Calculated properties

Crystal  Space group  Case  Method  Remark  Result
Fe6IrSn  C2/m  -  HSE06  -  density of states within about 0.4 eV of the Fermi energy 0.254 states/eV per atom; electron spin polarization in an energy window around EF -8.27 %; largest atomic spin magnetic moment 3.399 μ_B
orthorhombic Sr₂Ag₅Zn₅  Pmmm  Sr-site Zr (Zr_{Sr}) (next to 10 Ag and 8 Zn), 1 of 4 replaced  N12  -  density of states within about 0.4 eV of the Fermi energy 0.489 states/eV per atom
orthorhombic Ti₅WRu₆  Immm  (001) slab, 19.4 Å thick  PBEsol  -  surface formation energy 2.59 J/m^2
tetragonal ZnAl  P4/mmm  -  r2SCAN  -  density of states within about 0.4 eV of the Fermi energy 0.307 states/eV per atom
monoclinic BaMoO₄  C2/c  Mo-site Ir (Ir_{Mo}), 1 of 4 replaced  optPBE-vdW  -  optical reflectance for 589 nm light 16.21 %; real part of the complex refractive index at 589 nm 2.348; imaginary refractive index (589 nm) 0.003; real part of the complex refractive index at 193 nm 2.054; imaginary refractive index (193 nm) 0.864
trigonal Ti₃IrCo₂  P3̄m1  (101̄0) slab, 3.7 Å thick  vdW-DF-cx  -  density of states within about 0.2 eV of the Fermi energy 0.838 states/eV per atom; largest atomic spin magnetic moment 0.003 μ_B
Li2MgIn  Fm-3m  Ni substituting for Li, 1 in 16  r2SCAN-L  -  density of states within about 0.4 eV of the Fermi energy 0.314 states/eV per atom
HfBi2  P4/nmm  -  r2SCAN+SOC  doubtful  density of states within about 0.4 eV of the Fermi energy 0.356 states/eV per atom